Computed values

Hf₂Zr₂Se₃S₅, two-dimensional (2D) nanosheet, both in-plane lattice constants changed by -1.5%
functional: DFT-PBE
ionization potential: 5.85 eV

P₂Se₃ (diphosphorus triselenide), two-dimensional (2D) nanosheet, +2% in-plane uniaxial strain perpendicular to the shortest lattice vector, other dimensions fixed
functional: DFT-r2SCAN
ionization potential: 5.67 eV